DFT results

Calculations on a freestanding (101)-oriented ZrO₂ thin film 8 cation layers thick, cut from the ferroelectric orthorhombic Pca2_1 phase (polar axis c, at +1.5% biaxial strain, bare) with r2SCAN+rVV10 (remark: not checked against measurements; it may have no barrier to the lower form; only metastable; the k-mesh can miss a band edge) yield an EA of the positively polarized surface of 2.37 eV, an electron affinity E_vac − EC on the side with negative bound polarization charge of 3.55 eV and a theoretical bandgap energy (counting any surface states) of 2.90 eV.
With HSE06 on r2SCAN+rVV10 geometries, we obtain for an unsupported 6-cation-layer HfO₂ (110) slab cleaved from the tetragonal P42/nmc phase (indexed on a 3.6 × 3.6 × 5.2 Å cell, with 2 NH3 taken up on each face per 26 Å² cell) (remark: not checked against measurements; it may have no barrier to the lower form; sensitive to the arrangement of H; only metastable; the k-mesh can miss a band edge) an average bulk-based EA of the two surfaces of -0.04 eV.
With HSE06 on r2SCAN+rVV10 geometries, we obtain for an unsupported 7-cation-layer Hf₀.₅Zr₀.₅O₂ (100) slab cleaved from the tetragonal P42/nmc phase (indexed on a 3.6 × 3.6 × 5.2 Å cell, Hf and Zr in alternate planes, bare) (remark: not checked against measurements; it may have no barrier to the lower form; only metastable; the k-mesh can miss a band edge) an electron affinity averaged over both surfaces of 2.20 eV.